Simulation summary

Compound & Space group & Case & Method & Remark & Result \\
\hline
Al5InAs6 & P-31m & -3% uniaxial strain along [1-100] & LDA & - & calculated energy band gap 0.00 eV \\
trigonal Cs₃Cl₂I & P3̄m1, trigonal & - & PBEsol & - & heat of formation -1.90 eV/atom \\
rhombohedral RbNa₂BiBr₆ & R3, rhombohedral & - & PBEsol & - & lowest q = 0 optical phonon frequency ν_opt (minus sign if imaginary) 35.44 1/cm; average ε∞ 3.428; mean long-wavelength refractive index 1.852; birefringence (ne − no) -0.011 \\
cubic Cu₃In & Pm3̄m, cubic & - & PET-OMAD-S (machine-learned potential) & - & lowest q = 0 optical phonon frequency ν_opt (minus sign if imaginary) 114.3 1/cm \\
Ru2CuAl3 & P4/mmm & - & BEEF-vdW & - & DOS near EF (about ±0.4 eV) 0.414 states/eV per atom \\
monoclinic CuAgGa₂Br₈ & C2, monoclinic & at 3 GPa & PBEsol & - & cell volume per atom 25.6 Å^3/atom \\
tetragonal YZn₂Ga₂ & I4/mmm, tetragonal & at 3 GPa & PBEsol & without LO-TO splitting & highest-frequency Γ mode without LO–TO splitting 279 1/cm \\
trigonal CsRbZn₂P₂ & P3̄m1, trigonal & - & PBEsol & - & Debye temperature derived from elastic moduli 277.3 K \\